Calculated properties

Calculations on YRh4ZnGa2 in P4/mmm with r2SCAN meta-GGA yield an interband ε2 (0.5 eV) of 25, an interband ε2 (0.75 eV) of 24, an interband ε2 (1 eV) of 23, an interband ε2 (1.25 eV) of 22, an interband ε2 (1.5 eV) of 24 and an interband ε2 (2 eV) of 20.
With r2SCAN meta-GGA, we obtain for Pt2CuSi4 in R-3m an interband ε2 (0.5 eV) of 60, an interband ε2 (0.75 eV) of 29, an interband ε2 (1 eV) of 21, an interband ε2 (1.25 eV) of 17, an interband ε2 (1.5 eV) of 18 and an interband ε2 (2 eV) of 17.
Calculations on Ca2NbPt4Ge3 in P-4m2 with r2SCAN meta-GGA yield an interband ε2 (0.5 eV) of 59, an interband ε2 (0.75 eV) of 31, an interband ε2 (1 eV) of 23, an interband ε2 (1.25 eV) of 18, an interband ε2 (1.5 eV) of 20 and an interband ε2 (2 eV) of 17.
With r2SCAN+rVV10, we obtain for Cu(O2)F in C222_1 an interband ε2 (3 eV) of 1.8 and an interband ε2 (5 eV) of 0.27.
With r2SCAN+rVV10, we obtain for BaSr2SiO in P4/mmm an interband ε2 (3 eV) of 10 and an interband ε2 (5 eV) of 4.5.
With r2SCAN meta-GGA, we obtain for Pt2Cu2P in Ccc2 an interband ε2 (3 eV) of 16 and an interband ε2 (5 eV) of 7.6.
With r2SCAN meta-GGA, we obtain for Ag2CuInSe4 in I-42m an interband ε2 (0.5 eV) of 31, an interband ε2 (0.75 eV) of 24, an interband ε2 (1 eV) of 15, an interband ε2 (1.25 eV) of 12, an interband ε2 (1.5 eV) of 6.0 and an interband ε2 (2 eV) of 3.8.
Calculations on Ni8Si2P in Immm with r2SCAN meta-GGA yield an interband ε2 (0.5 eV) of 78, an interband ε2 (0.75 eV) of 60, an interband ε2 (1 eV) of 43, an interband ε2 (1.25 eV) of 36, an interband ε2 (1.5 eV) of 29 and an interband ε2 (2 eV) of 18.
With r2SCAN meta-GGA, we obtain for La2Ni2Cu3 in C2/m an interband ε2 (3 eV) of 12 and an interband ε2 (5 eV) of 6.8.
Calculations on Ag3TeSe in R32 with r2SCAN meta-GGA yield an interband ε2 (0.5 eV) of 45, an interband ε2 (0.75 eV) of 30, an interband ε2 (1 eV) of 23, an interband ε2 (1.25 eV) of 17, an interband ε2 (1.5 eV) of 8.0 and an interband ε2 (2 eV) of 3.6.
With r2SCAN meta-GGA, we obtain for MnTiN2 in I41/amd an interband ε2 (3 eV) of 5.9 and an interband ε2 (5 eV) of 8.7.
With r2SCAN meta-GGA, we obtain for Sc4Se5S in C2/m an interband ε2 (0.5 eV) of 0.08, an interband ε2 (0.75 eV) of 0.11, an interband ε2 (1 eV) of 0.06, an interband ε2 (1.25 eV) of 0.05, an interband ε2 (1.5 eV) of 0.12 and an interband ε2 (2 eV) of 1.7.
With r2SCAN meta-GGA, we obtain for Sr2Ni4ZnSb3 in P-4m2 an interband ε2 (3 eV) of 5.8 and an interband ε2 (5 eV) of 6.7.
With r2SCAN meta-GGA, we obtain for Ca4CuAu in C2/c an interband ε2 (3 eV) of 2.5 and an interband ε2 (5 eV) of 3.5.
With r2SCAN meta-GGA, we obtain for TiSnAs in P4/nmm an interband ε2 (0.5 eV) of 44, an interband ε2 (0.75 eV) of 27, an interband ε2 (1 eV) of 19, an interband ε2 (1.25 eV) of 21, an interband ε2 (1.5 eV) of 21 and an interband ε2 (2 eV) of 16.
Calculations on Mg4Au3Ga in P4/mmm with r2SCAN meta-GGA yield an interband ε2 (3 eV) of 4.2 and an interband ε2 (5 eV) of 2.5.
With r2SCAN meta-GGA, we obtain for LiCoAs in P4/nmm an interband ε2 (0.5 eV) of 39, an interband ε2 (0.75 eV) of 17, an interband ε2 (1 eV) of 12, an interband ε2 (1.25 eV) of 17, an interband ε2 (1.5 eV) of 17 and an interband ε2 (2 eV) of 13.
Calculations on TiWB in Fmmm with r2SCAN meta-GGA yield an interband ε2 (3 eV) of 19 and an interband ε2 (5 eV) of 12.
Calculations on ScRhP in Pnma with r2SCAN meta-GGA yield an interband ε2 (0.5 eV) of 34, an interband ε2 (0.75 eV) of 15, an interband ε2 (1 eV) of 15, an interband ε2 (1.25 eV) of 17, an interband ε2 (1.5 eV) of 19 and an interband ε2 (2 eV) of 17.
With r2SCAN meta-GGA, we obtain for La2ZnAl7 in P4mm an interband ε2 (0.5 eV) of 48, an interband ε2 (0.75 eV) of 45, an interband ε2 (1 eV) of 47, an interband ε2 (1.25 eV) of 36, an interband ε2 (1.5 eV) of 28 and an interband ε2 (2 eV) of 28.
With r2SCAN+rVV10, we obtain for Sr2Pd2Sb3 in Cmcm an interband ε2 (3 eV) of 8.6 and an interband ε2 (5 eV) of 6.7.
Calculations on Ti2VSi6 in C222 with r2SCAN meta-GGA yield an interband ε2 (3 eV) of 16 and an interband ε2 (5 eV) of 23.
Calculations on Nb2MoFe in P4/mmm with r2SCAN meta-GGA yield an interband ε2 (3 eV) of 22 and an interband ε2 (5 eV) of 16.
Calculations on C26H22N6S8 in P-1 with r2SCAN+rVV10 yield an interband ε2 (3 eV) of 1.3 and an interband ε2 (5 eV) of 1.2.